Calculated properties

MoSSe bilayer on the AbA BcB-to-AbA CaC sliding path, upper layer Se-Mo-S and lower layer S-Mo-Se (bottom to top), out-of-plane pressure of 4 GPa, stacking labeled bottom to top, anions in uppercase by r²SCAN+rVV10 (remark: this method missed its lab check) -> Frenkel–Kontorova width of a shear-type domain wall 2.66 nm